First-principles data

| formula | functional | remark | interlayer binding energy [meV Å⁻²] | interlayer separation [angstrom] | interface dipole [eV] |
|---|---|---|---|---|---|
| GaSe on PtTe2 | r²SCAN+rVV10 | - | 13.0 | 3.67 | -0.0583 |
| Ca(OH)2/BiTeBr vdW heterojunction | r²SCAN+rVV10 | - | 9.77 | 2.33 | -0.103 |
| SnSe/PtSeS vdW heterojunction | r²SCAN+rVV10 | unreliable, as it has next to no gap | 21.6 | 3.12 | -0.535 |
| YOI/CdPSe3 vdW heterojunction | r²SCAN+rVV10 | - | 11.2 | 3.70 | -0.0388 |
| WSSe/ZrSSe vdW heterojunction | r²SCAN+rVV10 | - | 15.9 | 3.51 | -0.111 |
| CaFI/HfSeS vdW heterojunction | r²SCAN+rVV10 | - | 11.1 | 3.61 | -0.0582 |
| BN on Mo0.75W0.25Se2 | r²SCAN+rVV10 | - | 17.3 | 3.49 | -0.162 |
| PbO on HfS3 | r²SCAN+rVV10 | - | 13.2 | 3.57 | -0.223 |
| HfSe3/HfS2 vdW heterojunction | r²SCAN+rVV10 | - | 15.2 | 3.43 | -0.112 |
| GaTe/HfS2 vdW heterojunction | r²SCAN+rVV10 | - | 13.0 | 3.56 | -0.105 |
| PtSTe/HfS3 vdW heterojunction | r²SCAN+rVV10 | - | 16.3 | 3.62 | -0.0232 |
| PtSTe/In2Se3-tet vdW heterojunction | r²SCAN+rVV10 | - | 13.3 | 3.68 | -0.0288 |